[HISS] Y6SbTe3S2 [C2/m, no. 12], (010) face, 18.5 Å thick: density of states within about 0.2 eV of the Fermi energy = 0.414 states/eV per atom
[DFT (PBEsol)] NiCr2S4 [Fd-3m, no. 227], neutral interstitial nickel, 28-atom supercell, referenced to the pure elements (remark: doubtful): energy of formation = 0.22 eV
[PET-OMat-S (machine-learned potential)] Ti2Cu3Si [P6_3/mmc, no. 194]: G_VRH = 76.10 GPa, polycrystalline Young's modulus (Hill) = 192.7 GPa, C11 = 239.6 GPa, C12 = 83.30 GPa, C13 = 85.94 GPa, C33 = 245.0 GPa
[r2SCAN+D3(BJ)] In4Te2SeS [R3m, no. 160], tellurium-site antimony (site 1 of 2), 1/8 substitution: substitution energy E_sub = 1.51 eV
[r2SCAN meta-GGA] LiMnIrO6 [P312, no. 149], (11-20) face, 5.0 Å thick: conduction band minimum below the vacuum level = 6.20 eV
[HSE06 hybrid DFT] Ca2PbBr6, sheet: valence band maximum below the vacuum level = 7.71 eV
[r2SCAN meta-GGA] Ti3W5 [C2/m, no. 12], neutral titanium-on-tungsten antisite defect (next to 4 Ti and 4 W), supercell size: 24 atoms: density of states within about 0.4 eV of the Fermi energy = 1.002 states/eV per atom
[r2SCAN meta-GGA] InAl3As3Sb [Pm, no. 6], neutral vacancy on the arsenic sublattice (next to 4 Al), supercell size: 32 atoms: total spin magnetic moment of the cell = 1 Bohr magnetons, maximum local spin moment = 0.138 Bohr magnetons